First-principles data

DFT (PBEsol) run on Na2CdMnCl6 (R3, rhombohedral) finished: calculated band gap = 1.81 eV
HLE17 run on SiO2 (Cc, monoclinic), applied [010]–[001] shear of +4.5% finished: calculated band gap = 6.95 eV [lab value: unstrained SiO2 (phase not stated): band gap = 9.0 eV (indirect)]